compound  theory  remark  Ag monovacancy formation energy [eV]  Ag self-interstitial formation energy [eV]
Ag self-diffusion along the Σ5 (310)[001] symmetrical tilt grain boundary in face-centred cubic Ag  RPBE  the same calculation in r2SCAN missed its lab check  0.42  0.27